First-principles data

Within optB88-vdW, Hf$_2$CoSn (100) (P2$_1$/m, No. 11) (slab thickness = 10.9 Å) is found to have a density of states within about 0.2 eV of the Fermi level of 0.770 states/eV per atom.

Within GGA-PBEsol, a neutral O vacancy in cubic double perovskite Ba$_2$UZnO$_6$ (periodic cell with 40 atoms) is found to have a net spin moment of the cell of 2 μB.

Within r²SCAN, a neutral Na vacancy in NaAu$_3$ZrTe$_4$ (P$\bar{4}$3m, No. 215) (periodic cell with 36 atoms) is found to have a theoretical widest gap near the Fermi level of 0.878 eV and a theoretical gap between filled and empty levels of 0.000 eV.

VRu$_3$ (Pm$\bar{3}$m, No. 221) was studied in GGA-PBEsol, where its volume equals 13.3 Å³/atom.

Sr$_2$TiCrO$_6$ (Fm$\bar{3}$m, No. 225) was studied in HSE06, where its largest spin moment on one atom equals 1.948 μB.

Within GGA-PBEsol, PbMn$_2$O$_6$ (11$\bar{2}$0) (P$\bar{3}$1m, No. 162) (slab thickness = 9.8 Å) (remark: not the ground state) is found to have a surface energy of 0.64 J/m2.

ordered Rb$_{0.5}$K$_{0.5}$C (010) (Pnma, No. 62) (slab thickness = 14.3 Å) was studied in HSE06, where its theoretical smallest direct gap equals 3.605 eV.

Pt$_4$Ag (10$\bar{1}$1) (R$\bar{3}$m, No. 166) (slab thickness = 4.8 Å) was studied in r²SCAN, where its density of states within about 0.2 eV of the Fermi level equals 1.262 states/eV per atom.

Ag2Ga2TeSe3 (Fmm2) was studied in N12, where its energy of mixing from AgGaTe2 and AgGaSe2 in the P-4m2 structure equals 8.212 meV/atom.

Bi at the Pt position in fluorite-type PtAl$_2$ (Fm$\bar{3}$m, No. 225) (substituted fraction x = 1/16) was studied in optB88-vdW, where its density of states within about 0.4 eV of the Fermi level equals 0.359 states/eV per atom.

ordered Sn$_{1.5}$Si$_{2.5}$GeC$_3$ (R3m, No. 160) was studied in rVV10, where its density of states within about 0.4 eV of the Fermi level equals 0.133 states/eV per atom.

The (100) surface of Cu2MnSiS4 (I-42m) (13.2 Å film) was studied in PET-OMat-S (machine-learned potential), where its surface energy equals 0.86 J/m2.